DFT results

- transition state of the gas-phase protolysis Nb(N(CH3)2)5 + H2O2 → Nb(N(CH3)2)4(OOH) + HN(CH3)2, singlet path: ωB97X-D3(BJ) r(Nb–N) for the bond being broken 2.25 Å, Mayer bond order of the scissile niobium–nitrogen bond 0.54, r(H–O) for the bond being broken 1.22 Å, Mayer bond order of the scissile hydrogen–oxygen bond 0.56, bond-forming Nb···O distance 2.36 Å, Mayer bond index for the forming Nb-O bond 0.53
- transition state of the gas-phase protolysis Nb((CH3)3CN)(N(CH3)2)3 + (CH3)2NNH2 → Nb(CH3N(CH3)NH)((CH3)3CN)(N(CH3)2)2 + HN(CH3)2, singlet path: ωB97X-D3(BJ) r(Nb–N) for the bond being broken 2.30 Å, Mayer bond order of the scissile niobium–nitrogen bond 0.43, r(H–N) for the bond being broken 1.20 Å, Mayer bond order of the scissile hydrogen–nitrogen bond 0.59, bond-forming Nb···N distance 2.28 Å, Mayer bond index for the forming Nb-N bond 0.56